First-principles data

Mn2VS3 [No. 71] by r2SCAN+rVV10 => density 4.29 g/cm³, energy above competing phases 38 meV/atom, cohesive energy 4.66 eV/atom
Hf2SnO6 [P-3m1] by r2SCAN+rVV10 => net moment 0.00 μB per atom
Co5TeO8 [R-3m] by r2SCAN+U+rVV10 => density 5.86 g/cm³
CSe2 [No. 64], no spin by r2SCAN+rVV10 => energy of formation 0.70 eV per atom